| Formula | System | Functional | Remark | Result |
|---|---|---|---|---|
| alpha-Ge | $\mathrm{O_{i}}$ migration, path: the lowest for long-range travel, charge 0 | HSE | - | migration barrier 2.12 eV |
| diffusion of the pair of substitutional Sn and a vacancy on Si sites along the (131) twin boundary in C54 TiSi2 | with a the shortest axis and c the longest | GGA-PBEsol | not checked against measurements | migration barrier (along [10-1]) 1.55 eV; migration barrier (in the plane, perpendicular to [10-1]) 2.03 eV; migration barrier in the easiest direction minus the bulk's 0.62 eV; migration barrier in the easiest direction minus the bulk's, plus the segregation energy -0.88 eV |